Computed values

Q: What does r2SCAN meta-GGA give for Be6 Ir5 Li1 (Immm, no. 71)?
A: The reflectance at a wavelength of 450 nm is 52 %, the reflectance at a wavelength of 550 nm is 50 %, the reflectance at a wavelength of 633 nm is 51 % and the reflectance at a wavelength of 650 nm is 52 %.

Task: estimate the r2SCAN meta-GGA result for V2IrN (R3m).
Answer: reflectance at a wavelength of 450 nm 67 %, reflectance at a wavelength of 550 nm 67 %, reflectance at a wavelength of 633 nm 62 % and reflectance at a wavelength of 650 nm 62 %